Task: estimate the r2SCAN result for CaScHfN3 (P3112).
Answer: net spin moment 0.0 Bohr magnetons per atom

Q: What does HSEsol give for LaTh3CN3 (Pm-3m)?
A: The cell volume per atom is 18 Å³/atom.

Q: What does B3LYP give for Pt7RhO15F (P31)?
A: The heat of formation is -0.6 eV per atom.

Task: estimate the the study of adsorption in HSE06 (starting from r2SCAN's structures) result for the (100) surface of PdSn2 (Cmce).
Answer: hydrogen adsorption energy calculated with the HSE06 hybrid functional 0.21 eV, ΔE_ads(CO) at the HSE06 level -0.92 eV and HSE06 adsorption energy difference E_ads(H) − E_ads(CO) 1.13 eV

Q: What does r2SCAN give for the (110) surface of Ta2NbRu (Fm-3m)?
A: The surface energy is 2.7 J m⁻².

Task: estimate the r2SCAN result for PdAl2Se3 (Cc).
Answer: cell volume per atom 22 Å³/atom

Task: estimate the r2SCAN result for Mn7Al17O32 (P-43m).
Answer: crystal density 4.11 g/cc, decomposition energy (negative if stable) 44 meV per atom, cohesive energy per atom 6.05 eV per atom and electronic DOS g(EF) 0.13 per eV per atom

Task: estimate the a learned potential, on a structure that the potential relaxed and DFT didn't result for KHf2Ta5Bi2 (P4/nmm).
Answer: volume of the MLFF-optimized structure without DFT optimization 26.18 Å³/atom, E_f (MLIP energy and geometry, not DFT-relaxed) -0.085 eV per atom and MLIP energy above competing phases (MLIP-relaxed structure, no DFT relaxation) 93 meV per atom

Q: What does HSE06 give for KBaSnNbO6 (F-43m)?
A: The theoretical lowest direct bandgap is 4.88 eV and the theoretical band gap with SOC is 4.83 eV.

Task: estimate the r2SCAN+rVV10 result for RbGd2AlTa2O10 (P21/c).
Answer: heat of formation -3.4 eV per atom

Q: What does the study of doping limits (r2SCAN, against HSE06's band edges) give for CuGeAsS (Pca21)?
A: The depth of the n-type pinning level below the bottom of the conduction band is 0.21 eV.

Task: estimate the HSE06 with spin-orbit coupling where it matters, over all directions result for Sr2Be(SO4)(OH)2F2 (C2).
Answer: CBM effective mass 0.53 m_e

Task: estimate the DD-r2SCANH with spin-orbit coupling result for Na5CuP2 (P63/mmc).
Answer: theoretical bandgap energy 1.8 eV

Q: What does r2SCAN give for TaMoC (P-3m1)?
A: The bulk modulus is 278 GPa.

Task: estimate the r2SCAN result for Li2YPd2 (P4/mmm).
Answer: net spin moment 0.0 Bohr magnetons per atom

Task: estimate the r2SCAN result for RbB3O5 (P212121).
Answer: net spin moment 0.0 Bohr magnetons per atom